{"compound": "CdSe", "space_group": "No. 216", "system": "[111] tensile deformation with full transverse and shear relaxation", "method": "GGA-PBEsol", "remark": "not checked against measurements", "engineering tensile strain at peak stress [%]": 16.9}
{"compound": "TaSi2", "space_group": "No. 180", "system": "C40 phase, under uniaxial tensile stress along [2-1-10]", "method": "GGA-PBEsol", "remark": "not checked against measurements", "engineering tensile strain at peak stress [%]": 17.5}